The (11-20) surface plane of lanthanum indate [P6_3/mmc] (slab thickness = 7.6 Å) was studied in HSE, where its surface formation energy equals 0.9 J/m². The (100) surface plane of LaRuIrB2 [I-4m2] (slab thickness = 5.9 Å) was studied in HSE, where its calculated bandgap equals 0.0 eV. Within r²SCAN, a neutral La-site vacancy (V_La) in ordered LaCuGe0.5Sn0.5 [P-6m2] (24-atom host supercell) is found to have a mean radial shift ⟨Δr⟩ of the defect's first neighbours (negative if inward) of -0.002 Å and a largest atomic shift in the host crystal of 0.215 Å. Within HLE16, ScAl5N6 [P31m] is found to have a CBM effective mass of 2.10 m₀.